Calculated properties

Compound & Space group & System & Functional & Shortest Br-Ta distance [Å] & Shortest Br-N distance [Å] & Distance of Br from the nearest ideal Ta site [Å] & Length of Br's hop [Å] \\
\hline
Ta$_{2}$N (tantalum heminitride) & P-31m, no. 162 & Br hopping between interstitial positions, at the highest saddle for diffusion within the (001) plane, Br next to 6 Ta and 4 N & r2SCAN & 2.39 & 2.67 & 1.85 & 1.25 \\